LAK on r2SCAN geometries run on indium gallium oxide (amorphous, 3 In per 1 Ga), O atom (bonded to 3 In; 3.05 Å from the defect) at interstitial H (charge +1; as a hydroxyl; nearest metals Ga at 2.4 Å, In at 2.6 Å, In at 2.7 Å, In at 3.4 Å and In at 3.6 Å) (remark: such values missed their lab check; a learned potential made the glass) finished: quadrupole coupling C_Q of ¹⁷O = 4.13 MHz
ωB97M-V/C-PCM//B3LYP-D4 run on aqueous oxidation of the Si-Si bond of SiF3-SiH2BH3⁻ (a cluster model of boron-doped silicon) by H2O2, 3 extra explicit H2O, [etchant] = 1 M, multistep oxidation pathway (remark: this method missed its lab check) finished: Gibbs energy barrier at 25 °C (largest rise from the reactants or any minimum reached first) = 99.7 kJ/mol, log10 of the Eyring rate per bond in s⁻¹ (25 °C, 1 mol/L of etchant) = -4.7
LAK + Landauer transport run on Sn solutes at the symmetric Σ3 (111)[11̄0] tilt boundary in bcc W, taking the place of tungsten atoms, 1.44 solute atoms per square nanometre (remark: the same calculation in r2SCAN missed its lab check on pure metals' clean boundaries; the functionals differ widely on the added resistance; may not be converged) finished: specific resistance added to the clean boundary's = 0.1 fΩ m², specific resistance = 1.77 fΩ m², mean electron reflection probability = 56.6 %, Landauer conductance per area = 0.3197 ×10¹⁵ S/m²
LAK on r2SCAN geometries run on amorphous phase of In-Ga-Zn-O with 1:3:6 cation stoichiometry, O atom (bonded to 1 Ga and 2 Zn; 2.71 Å from the defect) at an O vacancy holding two H (charge 0; as two H on metals; the missing O was bonded to 2 Ga and 1 Zn; nearest metals Ga at 1.8 Å, Ga at 1.9 Å, Zn at 2.5 Å, Ga at 2.6 Å and Zn at 3.2 Å) (remark: such values missed their lab check; a learned potential made the glass) finished: quadrupole coupling C_Q of ¹⁷O = 3.44 MHz